compound, functional, remark, substitutional Pb energy relative to the most stable Pb site there [eV], excess energy of the Pb_Rh–V_Rh defect complex over the most favorable Pb state there [eV]
lattice diffusion of Pb in fcc Rh, RPBE, the same calculation in r2SCAN missed its lab check, 0.00, 1.20